Calculated properties

Q: What does optB88-vdW//rev-vdW-DF2 give for the reaction O2* → 2 O* on Ru(0001) precovered with 2.0 tmm per nm² (1.02 nm² cell, tmm: trimethylenemethane) (remark: the same calculation in rev-vdW-DF2 missed its lab check on clean surfaces' barriers; any barrier to entering the layer is left out; no saddle, as the path falls straight to the products; the top lies below the separated reactants or products)?
A: The energy of the proposed path's top relative to the gas-phase reactant is -2.52 eV.

Task: estimate the r²SCAN+rVV10 result for rutile-type TiO2 with 1 Lu on the Ti sublattice and 1 F on the O sublattice per 8-formula-unit cell (zero-stress geometry, most favorable configuration found, SG Imm2) (remark: not checked against measurements; 4f levels left out).
Answer: share of O in the valence band edge 0.97, share of Ti in the conduction band edge 0.93 and share of O in the conduction band edge 0.06